{"compound": "trigonal Ca2Ni3CuSnSi", "space_group": "P3m1", "system": "keeping the Ca2Ni3CuSiGe lattice", "method": "HSE", "DOS within ~0.2 eV of EF [states/eV per atom]": 0.409}
{"compound": "orthorhombic Ru3CoPt2Ni2", "space_group": "Pmmm", "method": "GGA-PBEsol", "DOS within ~0.2 eV of EF [states/eV per atom]": 1.447, "spin polarization near EF [%]": -9.45, "largest atomic spin magnetic moment [μB]": 1.313}
{"compound": "tetragonal Pb4MgS3Se2", "space_group": "I4mm", "system": "+1.5% [100]/[001] shear strain", "method": "HSE", "remark": "doubtful: the cells may differ in a second way, such as a distortion that only some of them made, so their differences needn't come from the stated change", "computed direct band gap [eV]": 1.169, "strain energy [meV atom⁻¹]": -1.214, "shearing stress (τ) [GPa]": 0.006}
{"compound": "rhombohedral SbGaF6", "space_group": "R-3", "method": "HSE", "computed Eg [eV]": 4.98}
{"compound": "trigonal Zn3Ga3Si2TaO14", "space_group": "P321", "method": "r2SCAN+rVV10", "computed Eg [eV]": 3.27}
{"compound": "cubic VCu3", "space_group": "Pm-3m", "method": "PET-OMat-S (machine-learned potential)", "V/N [Å^3/atom]": 13.0}
{"compound": "Ba2La2O5", "space_group": "P4/mmm", "method": "DSH", "computed Eg [eV]": 4.39}
{"compound": "hexagonal Zr4HfSiN2", "space_group": "P-6m2", "method": "GGA-PBEsol", "lowest zone-center optical phonon frequency (negative if imaginary) [1/cm]": 43.44}
{"compound": "tetragonal Np2Rh2Zn", "space_group": "P4/mbm", "method": "PET-OMat-S (machine-learned potential)", "formation energy per atom [eV atom⁻¹]": -0.25}
{"compound": "Mg2HgZnSeTe3", "space_group": "P1", "method": "HSE", "configurational energy (Pmm2 ordering taken as zero) [meV atom⁻¹]": -10.25}
{"compound": "rhombohedral In2Tl2Al3Bi7", "space_group": "R3m", "method": "r²SCAN", "V/N [Å^3/atom]": 36.5}
{"compound": "orthorhombic MnRu3Co2", "space_group": "Amm2", "method": "GGA-PBEsol", "DOS within ~0.2 eV of EF [states/eV per atom]": 1.118}